DFT results

We ran PET-OMat-S (machine-learned potential) on MnFeCoNi in Pmm2 (+1.6% biaxial strain in the (001) plane) and found that its E_strain is 5.538 meV per atom and its average in-plane stress (σxx + σyy)/2 (tensile > 0) is 5.184 GPa. When SiGe in #44 (+1% biaxial strain in (010), no Poisson relaxation) is calculated with PET-OMAD-S (machine-learned potential), the E_strain is 2.377 meV per atom and the average in-plane stress (σxx + σyy)/2 (tensile > 0) is 1.764 GPa. We ran DFT (PBE) on ZrNa₄CO₆ in #5 (+3% biaxial strain in (010), no Poisson relaxation) and found that its E_strain is 6.279 meV per atom and its average in-plane stress (σxx + σyy)/2 (tensile > 0) is 2.430 GPa. We ran PET-OMAD-S (machine-learned potential) on B2 NiAl in Pm-3m (+2% uniaxial strain along [111]) and found that its E_strain is 3.685 meV per atom and its applied uniaxial stress (σ > 0 for tension) is 4.911 GPa. When PbZnSc₂ in #123 (under uniaxial strain of +4.5% in the [100] direction, other dimensions fixed) is calculated with PET-OMat-S (machine-learned potential), the E_strain is 9.319 meV per atom and the applied uniaxial stress (σ > 0 for tension) is 2.876 GPa. We ran PET-OMat-S (machine-learned potential) on L12 Al₃Sc (+1.5% biaxial strain in (001), no Poisson relaxation) and found that its E_strain is 4.725 meV per atom and its average in-plane stress (σxx + σyy)/2 (tensile > 0) is 2.841 GPa. When La4LuSc3O12 in P-1 (+1% uniaxial strain along [001]) is calculated with r2SCAN meta-GGA, the E_strain is 0.658 meV per atom and the applied uniaxial stress (σ > 0 for tension) is 1.833 GPa. We ran SevenNet-l3i5 (machine-learned potential) on Bi2FeNiO6 in R3 (+0.75% uniaxial strain along [0001]) and found that its E_strain is 0.111 meV per atom and its applied uniaxial stress (σ > 0 for tension) is 0.365 GPa. When HfAg5Sn2 in Pmm2 (+1% biaxial strain in the (100) plane) is calculated with PET-OMat-S (machine-learned potential), the E_strain is 1.519 meV per atom and the average in-plane stress (σxx + σyy)/2 (tensile > 0) is 1.206 GPa. We ran r2SCAN meta-GGA on TiSi₂C₃ in #119 (-2% isotropic strain within the (001) plane) and found that its E_strain is 10.60 meV per atom and its average in-plane stress (σxx + σyy)/2 (tensile > 0) is -7.756 GPa. When Ge in P43212 (+1.5% uniaxial strain along [110]) is calculated with DFT (PBEsol), the E_strain is 1.454 meV per atom and the applied uniaxial stress (σ > 0 for tension) is 1.520 GPa. When gamma-CuCl (uniaxially strained by +3% along [110]) is calculated with GFN1-xTB (tight binding), the E_strain is 2.218 meV per atom and the applied uniaxial stress (σ > 0 for tension) is 1.164 GPa. We ran DFT (PBEsol) on ZnCu₂SiS₄ in #31 (-3.6% biaxial strain in (001), no Poisson relaxation) (remark: doubtful) and found that its E_strain is 32.50 meV per atom. When ZrCaC₄ in #2 (+2.4% isotropic strain within the (001) plane) is calculated with MACE-MPA-0 (machine-learned potential), the E_strain is 5.886 meV per atom and the average in-plane stress (σxx + σyy)/2 (tensile > 0) is 2.767 GPa. When ZrRb₄Se₄ in #215 (+1% isotropic strain within the (110) plane) is calculated with DFT (PBEsol), the E_strain is 0.553 meV per atom and the average in-plane stress (σxx + σyy)/2 (tensile > 0) is 0.255 GPa. We ran MACE-MPA-0 (machine-learned potential) on SnMgAs₂ in #160 (uniaxially strained by -3% along [0001]) and found that its E_strain is 3.721 meV per atom and its applied uniaxial stress (σ > 0 for tension) is -1.373 GPa. We ran SevenNet-l3i5 (machine-learned potential) on Ti₂NbTa₃C₆ in #6 (+0.75% isotropic strain within the (001) plane) and found that its E_strain is 1.933 meV per atom and its average in-plane stress (σxx + σyy)/2 (tensile > 0) is 3.736 GPa. We ran CHGNet 0.3.0 (machine-learned potential) on spinel V₂LiO₄ (uniaxially strained by -1.5% along [001]) and found that its E_strain is -0.353 meV per atom and its applied uniaxial stress (σ > 0 for tension) is 0.040 GPa. We ran DFT (PBE) on SrBaHf2O6 in P4/mmm (-0.8% biaxial strain in the (110) plane) and found that its E_strain is 2.054 meV per atom and its average in-plane stress (σxx + σyy)/2 (tensile > 0) is -2.676 GPa. We ran EAM (force field) on MoTa₆ in #12 (uniaxially strained by +2% along [010]) and found that its E_strain is 3.225 meV per atom and its applied uniaxial stress (σ > 0 for tension) is 2.966 GPa. We ran PET-OMAD-S (machine-learned potential) on AlB2-type MgB₂ (uniaxially strained by +4.5% along [11̄00]) and found that its E_strain is 24.58 meV per atom and its applied uniaxial stress (σ > 0 for tension) is 17.26 GPa. We ran PET-MAD-S 1.6 (machine-learned potential) on ZrPb₂GeO₆ in #38 (-1.2% isotropic strain within the (100) plane) and found that its E_strain is 1.798 meV per atom and its average in-plane stress (σxx + σyy)/2 (tensile > 0) is -1.747 GPa. We ran r2SCAN meta-GGA on Ru₆NbTa in #123 (uniaxially strained by +0.75% along [100]) (remark: doubtful) and found that its E_strain is 0.433 meV per atom. We ran revPBE+D3 on zinc-blende CdS (uniaxially strained by +0.75% along [111]) and found that its E_strain is 0.303 meV per atom and its applied uniaxial stress (σ > 0 for tension) is 0.507 GPa. When TiWMoHfO₈ in #47 (+2% biaxial strain in (100), no Poisson relaxation) is calculated with PET-OMat-S (machine-learned potential) (remark: doubtful: it relaxed to a cell whose proportions differ from the given one's by over 8%), the E_strain is 12.38 meV per atom and the average in-plane stress (σxx + σyy)/2 (tensile > 0) is 7.825 GPa. When orthorhombic tridymite (SiO₂) in #20 (under +1.12% shear between [001] and [010]) is calculated with MACE-MPA-0 (machine-learned potential), the E_strain is 0.230 meV per atom and the shear component of the stress tensor is 0.415 GPa. When KHAs₂O₆ in #14 (+3.6% biaxial strain in (100), no Poisson relaxation) is calculated with PET-OMat-S (machine-learned potential), the E_strain is 8.670 meV per atom and the average in-plane stress (σxx + σyy)/2 (tensile > 0) is 1.857 GPa. When Sn₃Ge₃N₈ in #6 (+3% biaxial strain in (001), no Poisson relaxation) is calculated with PET-MAD-S 1.6 (machine-learned potential), the E_strain is 21.85 meV per atom and the average in-plane stress (σxx + σyy)/2 (tensile > 0) is 7.959 GPa. We ran SevenNet-0 (machine-learned potential) on Al₃PdNiNd in #194 (-1.5% isotropic strain within the (0001) plane) and found that its E_strain is 4.557 meV per atom and its average in-plane stress (σxx + σyy)/2 (tensile > 0) is -2.884 GPa. We ran PET-MAD-S 1.6+D3(BJ) (machine-learned potential) on MgCa₃F₈ in #65 (-1% isotropic strain within the (010) plane) and found that its E_strain is 1.664 meV per atom and its average in-plane stress (σxx + σyy)/2 (tensile > 0) is -2.111 GPa. We ran r²SCAN+D3(BJ) on SnGeSSe₃ in #156 (-2.4% isotropic strain within the (0001) plane) and found that its E_strain is 14.47 meV per atom and its average in-plane stress (σxx + σyy)/2 (tensile > 0) is -4.187 GPa. We ran DFT (PBEsol) on a sheet of Bi3SbTe6 (+1% biaxial strain in its plane) and found that its E_strain is 1.389 meV per atom and its average in-plane stress σ2D (+ tensile, − compressive) is 0.693 N/m.